First-principles data

[PBEsol] rock-salt quicklime (Fm3̄m, #225), scandium-on-calcium substitution, 12.5% Sc (remark: doubtful): total spin magnetic moment of the cell = 0.166 μB, maximum local spin moment = 0.041 μB